Calculated properties

crystal  symmetry  case  theory  remark  result
monoclinic Sb2Sr  P21/m, #11  -  r2SCAN  -  average DOS within approximately ±0.4 eV of the Fermi level 0.221 states/eV per atom
hexagonal Al3FeSi2Y3  P-62m, #189  nickel at the silicon position, 1 in 6  PBEsol  -  average DOS within approximately ±0.4 eV of the Fermi level 0.627 states/eV per atom
tetragonal CuLaPdSb2  P4/nmm, #129  neutral antimony-site vacancy (4-fold site), 40-atom cell  PBEsol  -  average DOS within approximately ±0.4 eV of the Fermi level 0.412 states/eV per atom
hexagonal Al5SnSr5  P-6m2, #187  -  optB88-vdW  doubtful  average DOS within approximately ±0.4 eV of the Fermi level 0.403 states/eV per atom
rhombohedral AuBa3Ca  R-3m, #166  -  HSE06  -  average DOS within approximately ±0.4 eV of the Fermi level 1.084 states/eV per atom
orthorhombic Nb2ReSe8W  Pmm2, #25  tantalum at the rhenium position, 1 in 4  rVV10  -  average DOS within approximately ±0.4 eV of the Fermi level 0.459 states/eV per atom; max. atomic spin moment ms 0.000 Bohr magnetons
FePd9Ag2  P4/mmm  Au substituting for Ag, 1 in 4  r2SCAN+rVV10  -  average DOS within approximately ±0.4 eV of the Fermi level 0.821 states/eV per atom; spin polarisation in the vicinity of the Fermi level -26.44 %; total magnetization of the cell 11.44 Bohr magnetons; max. atomic spin moment ms 3.615 Bohr magnetons
tetragonal iron hemiboride  -  aluminum at the boron position, 1 in 8  optB86b-vdW  -  average DOS within approximately ±0.4 eV of the Fermi level 0.852 states/eV per atom; spin polarisation in the vicinity of the Fermi level -21.25 %; max. atomic spin moment ms 1.999 Bohr magnetons